Relaxed structures from a DFT study of the Ga vacancy at the As core of the Frank partial of vacancy type in GaAs (F-43m)

They can include metastable forms and reference structures, such as a clean host or a free molecule. Learned potentials proposed many of the starting structures, and made any amorphous part.

The defect in the dipole's cell (As308Ga307, charge +1, net moment 1.2 μB), relaxed in r2SCAN:
615
Lattice="21.3215 -21.2769 -1.8854 20.0624 21.2769 1.9412 0 0 16.0337" pbc="T T T"
Ga 10.261 -3.606 -0.052
As 23.975 -11.887 0.046
Ga 26.297 -11.062 0.021
As 26.292 -8.6 0.028
As 19.375 -8.499 0.049
Ga 21.7 -7.76 0.043
Ga 28.54 -7.637 0.004
As 33.074 -7.47 0.029
Ga 14.813 -7.389 0.04
Ga 7.859 -6.642 0.039
As 21.703 -5.313 0.041
As 28.51 -5.225 0.021
As 14.838 -4.956 0.032
Ga 24.006 -4.552 0.034
As 7.899 -4.18 0.027
Ga 30.551 -3.895 0.032
As 35.276 -3.737 0.049
Ga 3.338 -2.971 0.028
As 24.1 -2.117 0.03
Ga 29.539 -1.706 0.041
Ga 26.364 -1.231 0.016
As 3.474 -0.492 0.042
As 37.705 -0.356 0.049
As 19.1 -18.343 0.092
Ga 21.488 -17.585 0.097
As 21.591 -15.122 0.071
Ga 23.955 -14.353 0.055
Ga 16.95 -14.1 0.071
As 17 -11.631 0.057
Ga 19.349 -10.95 0.057
Ga 12.434 -10.405 0.071
As 12.443 -7.949 0.078
Ga 35.273 -6.263 0.052
Ga 17.186 -4.329 0.051
Ga 37.635 -2.851 0.055
As 17.241 -1.909 0.068
Ga 19.558 -1.173 0.057
Ga 12.656 -0.619 0.063
As 12.582 1.724 0.81
Ga 9.577 7.327 1.76
As 9.607 9.881 1.813
Ga 7.437 3.474 1.921
As 7.403 6.074 1.908
As 14.094 7.658 1.941
Ga 11.685 11.308 1.909
Ga 27.507 -14.335 2.001
As 27.5 -11.828 2.018
Ga 22.82 -11.054 2.049
Ga 29.736 -10.713 1.956
As 22.838 -8.594 2.047
As 29.783 -8.227 2.004
Ga 25.15 -7.781 2.032
As 8.955 -7.572 2.049
Ga 31.891 -6.807 2.032
As 25.145 -5.327 2.036
As 11.314 -4.486 2.046
Ga 20.609 -4.459 2.049
Ga 27.404 -4.4 2.019
As 31.887 -4.287 2.034
Ga 13.724 -4.13 2.041
As 4.483 -3.857 2.031
Ga 6.867 -3.196 2.039
Ga 34.053 -2.938 2.045
As 20.691 -2.022 2.049
As 27.72 -1.967 2.026
As 13.707 -1.736 2.016
Ga 23 -1.254 2.041
As 7.119 -0.709 2.032
As 34.063 -0.308 2.04
Ga 4.787 0.293 2.024
Ga 31.875 0.989 2.029
As 23.004 1.174 2.039
Ga 25.309 1.948 2.029
As 4.98 2.786 2.012
As 32.157 3.473 2.021
Ga 34.542 4.03 2.023
As 25.308 4.356 2.024
Ga 27.654 4.924 2.02
Ga 20.831 5.305 2.034
As 34.654 6.518 2.009
As 27.731 7.358 2.004
As 20.857 7.742 2.003
Ga 30.111 7.861 2.006
Ga 23.171 8.479 2.001
Ga 16.336 8.585 1.98
As 30.127 10.319 1.996
As 23.191 10.92 1.984
As 16.31 11.028 1.957
Ga 25.53 11.6 1.988
Ga 18.615 11.866 1.968
As 25.558 14.044 1.975
As 18.633 14.32 1.956
Ga 20.971 15.099 1.965
As 21.031 17.557 1.958
As 22.681 -18.413 2.102
Ga 17.936 -17.489 2.094
As 25.146 -15.165 2.056
As 18.065 -15.008 2.077
Ga 20.431 -14.28 2.074
As 20.48 -11.815 2.062
As 13.548 -11.338 2.065
Ga 15.903 -10.719 2.064
As 15.921 -8.268 2.056
Ga 18.27 -7.626 2.056
Ga 11.305 -6.967 2.053
As 18.293 -5.188 2.055
Ga 16.081 -1.08 2.058
Ga 38.944 0.453 2.052
As 16.273 1.314 2.062
Ga 18.539 2.101 2.055
As 18.54 4.528 2.056
Ga 13.886 5.264 2.204
As 11.458 4.851 2.639
As 12.763 1.517 3.31
As 10.88 6.936 3.778
Ga 12.925 8.311 3.933
As 12.9 10.733 3.935
As 15.148 14.256 3.946
As 17.496 17.598 3.949
As 19.958 20.872 3.95
Ga 26.295 -11.065 4.026
As 26.29 -8.602 4.033
As 12.447 -7.939 4.034
Ga 28.528 -7.62 3.999
As 33.07 -7.467 4.045
As 28.503 -5.214 4.019
Ga 24.01 -4.555 4.044
Ga 30.549 -3.893 4.031
As 35.274 -3.736 4.049
Ga 3.341 -2.969 4.027
As 17.254 -1.908 4.042
Ga 29.537 -1.706 4.012
Ga 19.569 -1.17 4.044
Ga 26.365 -1.238 4.045
Ga 12.685 -0.797 4.039
As 3.48 -0.488 4.005
Ga 1.151 0.392 3.998
As 30.533 0.49 4.037
Ga 35.357 0.515 4.035
As 26.398 1.144 4.048
Ga 21.883 2.017 4.043
Ga 15.072 2.127 3.982
As 35.615 3.047 4.032
Ga 3.761 3.632 3.984
As 28.737 4.113 4.044
As 21.923 4.451 4.043
Ga 31.126 4.474 4.038
Ga 24.23 5.19 4.045
As 31.215 6.934 4.015
Ga 33.58 7.478 4.016
As 24.282 7.62 4.004
As 17.447 7.78 3.999
Ga 26.621 8.273 3.988
Ga 19.743 8.586 4.006
As 26.645 10.706 3.985
As 19.75 11.032 3.979
Ga 29.02 11.247 3.997
Ga 15.138 11.784 3.957
Ga 22.076 11.792 3.985
As 22.111 14.244 3.972
Ga 24.463 14.955 3.981
Ga 17.466 15.132 3.958
Ga 19.864 18.397 3.957
As 19.107 -18.342 4.1
Ga 21.498 -17.587 4.104
As 21.593 -15.122 4.079
Ga 23.958 -14.354 4.063
Ga 16.949 -14.103 4.08
As 23.974 -11.888 4.052
As 17.001 -11.634 4.072
Ga 19.35 -10.95 4.067
Ga 12.44 -10.394 4.054
As 19.377 -8.498 4.064
Ga 21.703 -7.761 4.054
Ga 14.815 -7.38 4.068
Ga 7.857 -6.646 4.057
Ga 35.271 -6.262 4.059
As 21.706 -5.314 4.056
As 14.84 -4.946 4.062
Ga 17.19 -4.328 4.06
As 7.893 -4.179 4.062
Ga 37.633 -2.85 4.063
As 24.099 -2.119 4.052
As 37.703 -0.354 4.054
Ga 8.218 0.091 4.129
As 19.588 1.261 4.073
As 8.569 2.577 4.054
As 15.177 4.513 4.106
Ga 17.443 5.348 4.064
Ga 10.261 -3.655 4.151
Ga 11.052 3.061 4.235
As 10.337 -1.231 4.766
Ga 28.614 1.821 4.8
Ga 9.548 7.348 5.837
As 9.595 9.881 5.849
As 7.359 6.135 5.909
Ga 11.684 11.311 5.936
As 27.491 -11.814 6.034
Ga 29.703 -10.654 5.955
As 29.768 -8.182 6.002
Ga 25.156 -7.782 6.042
Ga 31.884 -6.779 6.037
As 25.151 -5.329 6.046
Ga 27.412 -4.405 6.032
As 31.881 -4.263 6.041
As 4.462 -3.855 6.039
As 27.745 -1.972 6.037
As 13.865 -1.583 6.027
As 34.124 -0.335 6.047
Ga 4.656 0.33 6.027
Ga 31.932 0.867 6.038
Ga 25.22 1.907 6.043
As 4.956 2.812 6.001
As 32.153 3.409 6.029
Ga 7.384 3.584 6.015
Ga 34.526 4.021 6.033
As 25.343 4.337 6.034
Ga 27.674 5.056 6.027
As 34.653 6.51 6.024
As 14.004 7.506 5.964
As 27.718 7.454 6.012
As 20.87 7.737 6.004
Ga 30.114 7.88 6.014
Ga 16.263 8.51 5.997
Ga 23.181 8.482 6.005
As 30.134 10.333 6.004
As 23.193 10.921 5.99
As 16.283 10.975 5.967
Ga 25.537 11.582 5.995
Ga 18.593 11.84 5.979
As 25.56 14.032 5.988
As 18.623 14.303 5.965
Ga 20.965 15.091 5.972
As 21.031 17.552 5.962
As 22.692 -18.408 6.114
Ga 17.934 -17.488 6.098
As 25.142 -15.156 6.077
As 18.066 -15.008 6.086
Ga 20.431 -14.279 6.081
Ga 27.498 -14.324 6.053
As 20.483 -11.814 6.07
As 13.539 -11.313 6.073
Ga 22.822 -11.053 6.059
Ga 15.9 -10.718 6.078
As 22.843 -8.593 6.056
As 15.916 -8.267 6.077
As 8.973 -7.579 6.058
Ga 18.266 -7.621 6.069
Ga 11.357 -7.094 6.065
As 18.281 -5.183 6.073
As 11.405 -4.666 6.063
Ga 20.599 -4.459 6.061
Ga 13.742 -4.025 6.057
Ga 6.827 -3.175 6.06
Ga 34.066 -2.946 6.052
As 20.652 -2.023 6.068
Ga 22.969 -1.262 6.054
Ga 16.212 -1.036 6.059
As 6.914 -0.647 6.082
Ga 38.954 0.454 6.059
As 22.937 1.166 6.059
As 16.116 1.37 6.07
Ga 18.435 2.115 6.057
As 18.525 4.541 6.085
Ga 20.825 5.297 6.051
Ga 13.998 5.053 6.152
As 12.047 3.482 6.503
As 10.359 -1.202 7.293
Ga 28.616 1.825 7.273
Ga 12.678 -0.554 7.905
As 10.714 6.863 7.883
As 12.879 10.662 7.942
Ga 26.293 -11.059 8.048
As 26.292 -8.598 8.048
Ga 28.534 -7.624 8.025
As 33.066 -7.448 8.045
As 28.506 -5.216 8.038
As 7.907 -4.171 8.044
Ga 30.55 -3.89 8.048
Ga 10.269 -3.623 7.965
Ga 3.35 -2.957 8.045
Ga 26.367 -1.235 8.034
Ga 8.32 0.195 7.964
Ga 1.155 0.397 8.033
As 30.533 0.493 8.039
As 26.402 1.147 8.033
As 35.616 3.045 8.037
Ga 3.776 3.644 8.009
As 28.738 4.12 8.014
Ga 31.128 4.477 8.018
Ga 24.228 5.188 8.023
As 31.216 6.937 8.017
Ga 33.578 7.495 8.022
As 24.28 7.618 8.014
As 17.472 7.8 7.996
Ga 12.852 8.201 7.962
Ga 26.62 8.27 8.032
Ga 19.766 8.596 7.999
As 26.644 10.703 8.011
As 19.758 11.039 7.984
Ga 29.016 11.244 8.008
Ga 15.115 11.759 7.962
Ga 22.083 11.796 7.991
As 15.139 14.244 7.952
As 22.112 14.247 7.98
Ga 24.46 14.956 7.985
Ga 17.461 15.127 7.964
As 17.498 17.598 7.955
Ga 19.871 18.401 7.964
As 19.984 20.878 7.958
As 19.1 -18.342 8.104
Ga 21.487 -17.583 8.107
As 21.588 -15.12 8.088
Ga 23.949 -14.347 8.082
Ga 16.953 -14.1 8.09
As 23.972 -11.884 8.065
As 17.004 -11.631 8.081
Ga 19.353 -10.949 8.075
Ga 12.437 -10.397 8.089
As 19.379 -8.497 8.071
As 12.444 -7.939 8.098
Ga 21.705 -7.76 8.062
Ga 14.805 -7.351 8.075
Ga 7.866 -6.64 8.056
Ga 35.271 -6.257 8.066
As 21.707 -5.313 8.063
As 14.822 -4.903 8.077
Ga 24.011 -4.554 8.051
Ga 17.179 -4.307 8.076
As 35.274 -3.732 8.064
Ga 37.633 -2.85 8.07
As 24.101 -2.118 8.053
As 17.22 -1.883 8.106
Ga 29.537 -1.703 8.059
Ga 19.544 -1.162 8.083
As 3.491 -0.473 8.059
As 37.703 -0.354 8.063
Ga 35.357 0.515 8.06
As 19.544 1.269 8.07
Ga 21.851 2.016 8.066
Ga 15.057 2.144 8.149
As 8.553 2.821 8.084
As 21.921 4.45 8.056
Ga 17.438 5.379 8.104
As 15.173 4.542 8.197
As 12.656 1.856 8.348
Ga 10.626 4.389 8.299
Ga 9.465 7.59 9.82
As 9.526 10.043 9.888
Ga 11.682 11.341 9.928
Ga 29.686 -10.637 10.039
As 29.762 -8.171 10.048
Ga 27.406 -4.399 10.043
As 4.503 -3.835 10.046
As 27.725 -1.967 10.047
As 13.614 -1.526 10.046
Ga 4.807 0.314 10.039
Ga 31.876 0.989 10.046
Ga 25.298 1.947 10.047
As 4.963 2.815 10.041
As 32.158 3.473 10.037
Ga 34.543 4.03 10.039
As 25.306 4.356 10.044
Ga 27.652 4.925 10.038
As 7.365 6.186 9.97
As 34.657 6.518 10.027
As 27.732 7.359 10.022
As 14.115 7.655 9.958
As 20.865 7.744 10.013
Ga 30.113 7.862 10.023
Ga 23.177 8.481 10.014
Ga 16.358 8.594 9.995
As 30.13 10.321 10.013
As 23.196 10.924 9.999
As 16.315 11.033 9.972
Ga 25.535 11.605 10.003
Ga 18.622 11.872 9.985
As 25.564 14.051 9.992
As 18.638 14.326 9.972
Ga 20.978 15.106 9.982
As 21.041 17.565 9.974
As 22.662 -18.412 10.116
Ga 17.937 -17.491 10.109
As 25.127 -15.159 10.09
As 18.067 -15.011 10.095
Ga 20.431 -14.282 10.094
Ga 27.479 -14.317 10.088
As 20.482 -11.817 10.08
As 27.479 -11.808 10.062
As 13.55 -11.333 10.082
Ga 22.821 -11.055 10.072
Ga 15.902 -10.707 10.082
As 22.841 -8.595 10.066
As 15.918 -8.25 10.077
Ga 25.152 -7.781 10.054
As 8.965 -7.563 10.065
Ga 18.27 -7.615 10.074
Ga 11.313 -6.944 10.071
Ga 31.888 -6.787 10.056
As 25.148 -5.328 10.055
As 18.285 -5.175 10.076
As 11.314 -4.454 10.074
Ga 20.605 -4.453 10.068
As 31.883 -4.272 10.054
Ga 13.696 -3.968 10.055
Ga 6.891 -3.162 10.051
Ga 34.053 -2.932 10.062
As 20.678 -2.015 10.073
Ga 22.991 -1.253 10.06
Ga 16.035 -1.032 10.089
As 7.174 -0.646 10.05
As 34.065 -0.306 10.056
Ga 38.943 0.455 10.064
As 22.988 1.176 10.062
As 16.17 1.361 10.146
Ga 18.465 2.107 10.091
Ga 7.369 3.609 10.096
As 18.53 4.537 10.103
Ga 20.826 5.305 10.064
Ga 13.985 5.266 10.211
As 11.562 4.754 10.678
As 10.87 6.94 11.682
As 12.604 1.715 11.832
Ga 12.934 8.315 11.936
As 12.898 10.74 11.938
Ga 28.518 -7.602 12.048
Ga 3.345 -2.964 12.04
Ga 29.539 -1.703 12.034
As 3.479 -0.484 12.007
Ga 1.147 0.392 12.006
As 35.616 3.047 12.047
Ga 3.728 3.639 12.02
As 31.217 6.936 12.033
Ga 33.583 7.481 12.033
As 24.282 7.621 12.021
As 17.474 7.798 12.011
Ga 26.622 8.277 12.005
Ga 19.766 8.595 12.016
As 26.65 10.711 12.002
As 19.762 11.042 11.994
Ga 29.025 11.254 12.012
Ga 15.141 11.79 11.971
Ga 22.087 11.802 11.999
As 15.149 14.262 11.959
As 22.124 14.257 11.988
Ga 24.477 14.97 11.997
Ga 17.468 15.137 11.972
As 17.497 17.603 11.963
Ga 19.866 18.4 11.971
As 19.957 20.876 11.96
As 19.102 -18.345 12.118
Ga 21.49 -17.589 12.127
As 21.587 -15.125 12.102
Ga 23.949 -14.357 12.099
Ga 16.949 -14.105 12.095
As 23.967 -11.889 12.079
As 17.002 -11.636 12.083
Ga 26.283 -11.057 12.066
Ga 19.351 -10.951 12.083
Ga 12.442 -10.386 12.069
As 26.285 -8.595 12.062
As 19.378 -8.499 12.076
As 12.445 -7.928 12.05
Ga 21.703 -7.761 12.07
As 33.072 -7.463 12.058
Ga 14.803 -7.331 12.07
Ga 7.856 -6.646 12.069
Ga 35.273 -6.259 12.074
As 21.707 -5.314 12.069
As 28.497 -5.201 12.054
As 14.812 -4.88 12.061
Ga 24.011 -4.554 12.061
Ga 17.174 -4.306 12.077
As 7.888 -4.181 12.072
Ga 30.551 -3.89 12.058
As 35.275 -3.734 12.065
Ga 37.634 -2.848 12.078
As 24.101 -2.119 12.065
As 17.215 -1.884 12.065
Ga 19.54 -1.159 12.063
Ga 26.366 -1.235 12.062
As 37.704 -0.353 12.068
As 30.536 0.492 12.054
Ga 35.358 0.515 12.052
As 26.403 1.146 12.06
As 19.546 1.272 12.101
Ga 21.852 2.018 12.061
Ga 14.968 2.167 12.122
As 8.54 2.641 12.137
As 28.74 4.116 12.06
As 21.917 4.453 12.069
Ga 31.129 4.476 12.054
Ga 24.227 5.191 12.064
Ga 17.41 5.368 12.106
Ga 10.249 -3.641 12.186
Ga 12.624 -0.655 12.186
Ga 8.245 0.127 12.185
As 15.13 4.552 12.204
Ga 10.945 3.365 12.655
As 10.311 -1.237 12.845
Ga 28.618 1.823 12.814
Ga 9.571 7.304 13.799
As 7.376 6.081 13.939
As 9.604 9.862 13.855
Ga 11.68 11.314 13.94
Ga 29.729 -10.697 13.983
As 29.78 -8.215 14.025
Ga 4.633 0.314 14.042
As 4.901 2.794 14.02
As 32.155 3.409 14.046
As 25.347 4.339 14.048
Ga 27.678 5.059 14.042
As 34.653 6.51 14.04
As 27.719 7.457 14.029
As 14.103 7.631 13.952
As 20.867 7.738 14.025
Ga 30.116 7.883 14.03
Ga 23.179 8.481 14.024
Ga 16.338 8.58 14.007
As 30.137 10.338 14.02
As 23.193 10.921 14.007
As 16.313 11.026 13.981
Ga 25.537 11.583 14.011
Ga 18.618 11.868 13.994
As 25.559 14.033 14.004
As 18.635 14.323 13.98
Ga 20.975 15.103 13.988
As 21.037 17.561 13.976
As 22.679 -18.414 14.138
Ga 17.934 -17.491 14.118
As 25.157 -15.169 14.096
As 18.063 -15.01 14.103
Ga 20.426 -14.282 14.102
Ga 27.528 -14.342 14.063
As 20.479 -11.817 14.088
As 27.5 -11.829 14.054
As 13.538 -11.313 14.087
Ga 22.816 -11.053 14.08
Ga 15.898 -10.717 14.081
As 22.839 -8.593 14.075
As 15.914 -8.266 14.065
Ga 25.149 -7.776 14.065
As 8.969 -7.577 14.074
Ga 18.264 -7.623 14.078
Ga 11.354 -7.091 14.084
Ga 31.888 -6.794 14.058
As 25.148 -5.324 14.066
As 18.279 -5.186 14.074
As 11.397 -4.666 14.088
Ga 20.597 -4.46 14.071
Ga 27.407 -4.395 14.06
As 31.885 -4.274 14.062
Ga 13.728 -4.003 14.089
As 4.447 -3.87 14.054
Ga 6.809 -3.197 14.066
Ga 34.068 -2.951 14.071
As 20.651 -2.025 14.07
As 27.745 -1.965 14.059
As 13.823 -1.559 14.127
Ga 22.968 -1.262 14.064
Ga 16.173 -1.026 14.096
As 6.871 -0.694 14.063
As 34.126 -0.338 14.065
Ga 38.953 0.451 14.075
Ga 31.935 0.867 14.056
As 22.942 1.165 14.061
Ga 25.224 1.909 14.051
Ga 18.4 2.12 14.103
Ga 7.331 3.482 14.14
Ga 34.529 4.02 14.05
As 18.501 4.545 14.116
Ga 20.807 5.298 14.072
As 16.073 1.38 14.164
Ga 13.876 5.226 14.193
As 11.648 4.412 14.912
Ga 28.618 1.824 15.286
As 10.311 -1.183 15.371
As 10.916 6.738 15.725
Ga 12.909 8.258 15.932
As 12.894 10.701 15.946
Ga 8.165 0.203 15.972
As 26.404 1.15 16.045
As 8.66 2.628 16.021
Ga 3.76 3.625 16.037
As 28.74 4.12 16.029
Ga 31.129 4.477 16.034
Ga 24.232 5.19 16.035
As 31.216 6.937 16.033
Ga 33.578 7.495 16.037
As 24.278 7.619 16.033
As 17.462 7.784 16.022
Ga 26.618 8.271 16.05
Ga 19.754 8.584 16.023
As 26.642 10.703 16.027
As 19.753 11.031 16.002
Ga 29.015 11.246 16.024
Ga 15.131 11.778 15.977
Ga 22.076 11.788 16.009
As 22.104 14.239 15.996
As 15.146 14.257 15.968
Ga 24.451 14.945 16.002
Ga 17.467 15.135 15.981
As 17.5 17.603 15.971
Ga 19.872 18.402 15.98
As 19.984 20.878 15.971
Ga 1.149 0.391 16.053
As 30.533 0.491 16.055
Ga 35.358 0.512 16.078
As 19.58 1.258 16.068
Ga 21.876 2.015 16.072
As 35.615 3.044 16.055
As 21.927 4.449 16.065
Ga 17.36 5.351 16.123
Ga 14.947 2.12 16.241
As 15.075 4.535 16.207
